Calculated properties

Calculations on Ni$_{5}$Pd [No. 164] with EAM (force field) yield a Hill shear modulus of 67.69 GPa, an aggregate Young's modulus Y (VRH) of 178.7 GPa, an elastic stiffness c11 of 281.7 GPa, an elastic stiffness c12 of 121.3 GPa, an elastic stiffness c13 of 98.93 GPa and an elastic stiffness c33 of 288.4 GPa.